- wurtzite BeO [P63mc], -0.5% biaxial strain in the (0001) plane: PBEsol on HSE06 bands + SOC electron mobility at 300 K (mean over directions) 456.1 cm²/(V s), electron mobility at 300 K (in the strained plane, on average) 454.5 cm²/(V s), electron mobility at 300 K (normal to the strained plane) 459.4 cm²/(V s)
- B3 zinc oxide, [110] axis strained uniaxially by +1.2%: PBEsol on HSE06 bands + SOC electron mobility at 300 K (mean over directions) 313.8 cm²/(V s), electron mobility at 300 K (along the stress) 321.5 cm²/(V s), electron mobility at 300 K (across the stress, on average) 309.9 cm²/(V s) [lab value: unstrained ZnO (adamantine, P63mc): electron mobility 200 cm²/(V s) (300 K, Hall mobility)]
- ordered Mg0.5Zn0.5Se [P3m1], (0001)-plane biaxial strain: -0.5%: PBEsol on HSE06 bands + SOC electron mobility at 300 K (mean over directions) 472.0 cm²/(V s), electron mobility at 300 K (in the strained plane, on average) 492.1 cm²/(V s), electron mobility at 300 K (normal to the strained plane) 431.8 cm²/(V s), hole mobility at 300 K (mean over directions) 40.73 cm²/(V s), hole mobility at 300 K (in the strained plane, on average) 51.86 cm²/(V s), hole mobility at 300 K (normal to the strained plane) 18.47 cm²/(V s)
- GaBaGeH [P3m1]: PBEsol on HSE06 bands + SOC electron mobility at 300 K (mean over directions) 313.6 cm²/(V s), electron mobility at 300 K (in the basal plane) 423.7 cm²/(V s), electron mobility at 300 K (along c) 93.42 cm²/(V s), hole mobility at 300 K (mean over directions) 262.9 cm²/(V s), hole mobility at 300 K (in the basal plane) 327.5 cm²/(V s), hole mobility at 300 K (along c) 133.7 cm²/(V s)